| compound | system | theory | remark | result |
|---|---|---|---|---|
| Fe(110) on Bi2O3(010) (bismite structure) | - | r²SCAN+rVV10 with HSE06 band edges | - | Schottky barrier to the conduction band 1.13 eV |
| P in place of Si at the interface of NiSi2(111) on Si(111), type B | 1.95×10¹⁴ per cm² | HSE | a lone dopant may differ; an idealized interface; the same calculation in r2SCAN failed its lab check | electron barrier height 0.16 eV; p-type Schottky barrier height 0.99 eV |